Task: estimate the PET-MAD-S 1.6 (machine-learned potential) result for BaAlSiF (P4/nmm).
Answer: formation energy from the elements -1.83 eV per atom